Simulation summary

Bi1 Zr1 (100) (#129), film 11.9 angstroms in thickness; LDA; D(E) averaged from about 0.2 eV below to about 0.2 eV above EF: 0.660 states/eV per atom
Ge2 Ni3 Si1 Ti3 (#189); BEEF-vdW; D(E) averaged from about 0.2 eV below to about 0.2 eV above EF: 0.696 states/eV per atom
AuAg (Pmma), (001) surface, 10.0 Å film; r2SCAN; D(E) averaged from about 0.2 eV below to about 0.2 eV above EF: 0.263 states/eV per atom
Te2 Zr1 (#186), ultrathin sheet, 2L; r2SCAN+rVV10; D(E) averaged from about 0.2 eV below to about 0.2 eV above EF: 0.251 states/eV per atom
Al3 Pt1 (100) (#62), film 3.4 angstroms in thickness; r2SCAN (remark: doubtful); D(E) averaged from about 0.2 eV below to about 0.2 eV above EF: 0.419 states/eV per atom
Rh1 Ru1 Si2 Sr1 (100) (#119), film 4.2 angstroms in thickness; LDA; D(E) averaged from about 0.2 eV below to about 0.2 eV above EF: 0.708 states/eV per atom
Au2 Ca1 Ga1 Ge1 (100) (#129), film 8.6 angstroms in thickness; PBEsol (remark: doubtful); D(E) averaged from about 0.2 eV below to about 0.2 eV above EF: 0.485 states/eV per atom
Al1 Ru2 W1 (#225); r2SCAN; D(E) averaged from about 0.2 eV below to about 0.2 eV above EF: 1.206 states/eV per atom; average Fermi velocity: 2.355 10⁵ m/s
Ba1 Se3 Ta1 (10-10) (#194), film 18.4 angstroms in thickness; vdW-DF-cx; D(E) averaged from about 0.2 eV below to about 0.2 eV above EF: 0.357 states/eV per atom
Au1 Mg4 Pd3 (#166); r2SCAN+D3(BJ)-ATM; D(E) averaged from about 0.2 eV below to about 0.2 eV above EF: 0.317 states/eV per atom
AuSnAs, (11-20) film, about 8 Å thick (on the ordered crystal's own axes), with Hg for the outermost Au; r2SCAN; D(E) averaged from about 0.2 eV below to about 0.2 eV above EF: 0.365 states/eV per atom
Al2 Cu1 Ni3 (#65); LDA; D(E) averaged from about 0.2 eV below to about 0.2 eV above EF: 0.450 states/eV per atom
Al1 Mo1 Rh2 (110) (#123), film 6.0 angstroms in thickness; r2SCAN+D3(BJ)+SOC; D(E) averaged from about 0.2 eV below to about 0.2 eV above EF: 0.823 states/eV per atom
Au1 Ba1 Ga2 (001) (#63), film 10.8 angstroms in thickness; PBEsol; D(E) averaged from about 0.2 eV below to about 0.2 eV above EF: 0.770 states/eV per atom
Ga3 La1 Rh1 (100) (#107), film 8.6 angstroms in thickness; r2SCAN+SOC; D(E) averaged from about 0.2 eV below to about 0.2 eV above EF: 0.551 states/eV per atom
Ge1 Pt2 Sr1 (#194); r2SCAN; D(E) averaged from about 0.2 eV below to about 0.2 eV above EF: 0.457 states/eV per atom
CoIn2 (Fddd), (010) surface, 4.7 Å film; HSE06; D(E) averaged from about 0.2 eV below to about 0.2 eV above EF: 0.280 states/eV per atom; spin polarization P close to the Fermi level: 10.72 %; highest spin magnetic moment among all atomic sites: 1.917 μB
Sn2 Sr5 (001) (#15), film 12.6 angstroms in thickness; r2SCAN; D(E) averaged from about 0.2 eV below to about 0.2 eV above EF: 0.731 states/eV per atom
Ir1 O3 Sr2 (100) (#71), film 7.3 angstroms in thickness; PBEsol; D(E) averaged from about 0.2 eV below to about 0.2 eV above EF: 0.424 states/eV per atom
Co2 Ni4 Pd3 (001) (#12), film 11.0 angstroms in thickness; r2SCAN+rVV10; D(E) averaged from about 0.2 eV below to about 0.2 eV above EF: 1.002 states/eV per atom; spin polarization P close to the Fermi level: -75.53 %; highest spin magnetic moment among all atomic sites: 2.251 μB
MgZr2Au3 (P4/mmm), (101) surface, 11.9 Å film; PBEsol; D(E) averaged from about 0.2 eV below to about 0.2 eV above EF: 0.839 states/eV per atom
Ca2 Cu1 Ni1 Sn4 (#38); OFR2; D(E) averaged from about 0.2 eV below to about 0.2 eV above EF: 0.376 states/eV per atom
Al1 Co6 Fe5, (001)-oriented slab, around 12 Å thick, {110} surface in the parent cubic setting, substitutional Ir on the outermost Co sites; r2SCAN; D(E) averaged from about 0.2 eV below to about 0.2 eV above EF: 0.367 states/eV per atom; spin polarization P close to the Fermi level: -3.65 %; highest spin magnetic moment among all atomic sites: 3.213 μB
Sb1 Se1 Zr1 (100) (#71), film 5.6 angstroms in thickness; PBEsol (remark: doubtful); D(E) averaged from about 0.2 eV below to about 0.2 eV above EF: 0.429 states/eV per atom